| crystal | space group | system | functional | DOS within ~0.4 eV of E_F [states/eV per atom] | degree of spin polarisation around E_F [%] | total spin moment m_s of the cell [Bohr magnetons] | largest single-site spin moment (m_max) [Bohr magnetons] |
|---|---|---|---|---|---|---|---|
| Sc2IrCrO8 | Cmmm | neutral Ir-on-Sc antisite defect (IrSc), simulation box of 24 atoms | PBEsol+U | 0.495 | 12.79 | 4.531 | 2.329 |